First-principles data

Formula  Symmetry  System  Theory  Remark  Result
HgGeSe2  -  sheet, two layers, parallel, Se over Se  LDA  doubtful  ionisation energy 5.7 eV
PbSnSeTe  P4/mmm  -  LDA  -  cell length a 4.370 Å; length of lattice vector c 6.148 Å; density 7.531 g/cm^3; avg. NN distance r$_{NN}$ 3.074 Å; mean Se–neighbor distance (6 nearest neighbors) 3.085 Å
MoWSi$_4$  Pmmn  (2,2) superlattice  PBEsol  -  mean W–neighbor distance (10 nearest neighbors) 2.611 Å
Ru$_2$ZnSn  P4/mmm  -  PBEsol  -  formation energy 0.0 eV/atom
CuAu-ordered Ga$_2$AsP  P$\bar{4}$m2  (1,1) superlattice  PET-OMat-S+D3(BJ) (machine-learned potential)  -  bulk modulus K 75 GPa
In6N2P2SbAs  P3m1  1 + 1 superlattice  PET-OMat-S (machine-learned potential)  -  single-crystal elastic constant C44 20.68 GPa
fcc Pb  -  -  LDA  doubtful  DOS near E$_F$ (about ±0.4 eV) 0.530 states/eV per atom
Ti$_2$CuRuNi$_2$Al$_2$  P4mm  (1,1) superlattice  PBE  -  cell volume per atom 14 A^3/atom
K$_4$Ag$_2$AsP  Amm2  (1,1) superlattice  r²SCAN  -  formation energy -0.5 eV/atom
Li$_3$PSe$_2$S$_2$  P$\bar{4}$2m  (2,2) superlattice  mBJ  -  CBM effective mass 1.45 m0
WMoS$_2$TeSe  P3m1  (1,1) superlattice  LDA  -  hole eff. mass (directional harmonic avg.) 0.859 m0
ZrSSe  -  sheet, bilayer, 180° twist, S on top of S  PBE+D3(BJ)  -  cell length a 3.698 Å; avg. NN distance r$_{NN}$ 2.601 Å; vertical distance between the top and bottom atoms 9.040 Å; interlayer separation d (center to center) 5.990 Å
W2SSe3  P3m1  -  HSE03  -  theoretical energy gap 1.1 eV
WSSe  -  sheet, double layer, interlayer rotation 180°, Se at the S top site  HSE06@PBE  doubtful  electron affinity 4.3 eV
Cd$_2$SiGeN$_4$  P3m1  (2,2) superlattice  PET-MAD-S 1.6 (machine-learned potential)  -  cell volume per atom 13 A^3/atom
Co$_2$NiPtGe$_2$Si$_2$  P4mm  (2,2) superlattice  optB88-vdW  doubtful: it includes the strain energy of another functional's geometry  formation energy -0.2 eV/atom